Simulation summary

Q: What does HSE06 ΔSCF on r2SCAN+rVV10 geometries give for a C atom (bonded to 3 H and C) of intact adsorbed EtSH on amorphous HfO2 with 6.7 OH per nm² (coverage 0.84 per nm²) (remark: its lab check passed, but had no case like this; one small patch, and a learned potential made the glass)?
A: The core-level C 1s binding energy (from the vacuum level of the adsorbate-free surface, calibrated to one measured line) is 289.76 eV.

Q: What does rev-vdW-DF2//r2SCAN+rVV10 give for the reaction AlBr* + F* + HBr(g) → AlBr2* + HF(g) at a top Al atom (originally bonded to 3 F and 3 O) on fluorinated α-Al₂O₃ (0001) surface with an F coverage of 10.2 nm⁻² (in a rebuilt form of the surface, 1.37 nm² cell) (remark: not checked against measurements; the starting site has a lower form; the surface has many rebuilt forms, and lower ones may exist)?
A: The reaction energy of the ligand's uptake is 0.33 eV.

Q: What does ωB97M-V//ωB97X-D3(BJ) give for the gas-phase dissociation SeH(tBu)⁺ → SeH + tBu⁺ (remark: not checked against measurements)?
A: The dissociation energy at 0 K is 0.61 eV.

Task: estimate the ωB97M-V//ωB97X-D3(BJ) result for the gas-phase dissociation AlMe2(iBu)⁺ → AlMe2⁺ + iBu (remark: not checked against measurements).
Answer: dissociation energy at 0 K 1.25 eV

Task: estimate the transition-state theory on optB88-vdW//r2SCAN+rVV10 result for MoCl5 adsorbed on a full inhibitor layer of butylphosphonic acid (bound by BuPO3H2 → PC4H10O3* + ½ H2; 5.9 per nm²) on clean Mo(110) (1.54 nm² cell, gas at 10 Pa) (remark: not checked against measurements; each molecule is taken to wait as the bound ion; the adsorbed precursor is ionized, so this holds only at about one per cell; with estimated vibrations).
Answer: log10 of the equilibrium fractional coverage by the intact molecule, ignoring reactions (400 °C) -2.4

Q: What does r2SCAN on HSE06 geometries give for an Oᵢ-O_{C} pair in 4H-carborundum (4H polytype, charge +1, spin 1/2, on the hexagonal site of C, about Cs symmetry, nucleus: C with 4 Si at 1.87 to 1.89 Å, 4.68 Å from the atom with the most spin) (remark: this charge is never the stable one; in a test radical the isotropic part was over 25% off the all-electron value)?
A: The isotropic ¹³C hyperfine coupling a is 19.5 MHz and the axial ¹³C hyperfine coupling b (A∥ = a + 2b) is 1.72 MHz.

Task: estimate the rev-vdW-DF2 result for one hafnium atom incorporated on the aluminum sublattice of Al₃Sc at 4.9 Å below the Al/Sc-terminated (111) face.
Answer: height of Hf above the clean surface's top atoms -4.85 Å, displacement of Hf from the lattice site 0.08 Å, distance from Hf to the nearest Al 2.89 Å, distance from Hf to the nearest Sc 2.97 Å, Bader charge of Hf 0.29 e and largest displacement of a host atom 0.18 Å

Task: estimate the CCSD(T)//PBE0-D3(BJ) result for the gas-phase reaction TiCl3(OSiMe3) → TiCl3 + OSiMe3 (remark: not checked against measurements).
Answer: bond dissociation enthalpy at 298 K 484.2 kJ/mol